Compound; Symmetry; Functional; Maximum local magnetic moment [Bohr magnetons]; Saturation magnetization [T]; Magnitude of the spin polarization at the Fermi level [%]; Energy change from FM to the most stable non-FM ordering [meV per magnetic atom]
GaCo₂Mn₅; Pmn2₁, orthorhombic; r2SCAN meta-GGA; 3.52; 0.00; 0.0; -102